DFT results

Compound  Case  Functional  Remark  Core-level O 1s binding energy (from the vacuum level of the adsorbate-free surface, calibrated to one measured line) [eV]  Core-level O 1s binding-energy shift (relative to the substrate's own line) [eV]  Final-state (screening) part of the O 1s shift (relative to the substrate's own line) [eV]
hydroxylated monoclinic HfO2(-111) slab carrying 2.3 terminal OH groups, 2.3 bridging OH groups and 2.3 H2O molecules per square nanometer of surface  surface O atom (bonded to O and 3 Hf; 2.5 Å below the adsorbate-free surface's top heavy atom; one of 2 alike) beside reacted XeF2 (split into Xe (with no bond to the surface) and 2 × F (on Hf)), at a coverage of 0.76/nm²  r²SCAN ΔSCF on r²SCAN+rVV10 geometries  its lab check passed, but had no case like this; other products may be lower; less sure, as electrons probably drifted into a level that the hole pulls down  537.13  2.39  0.06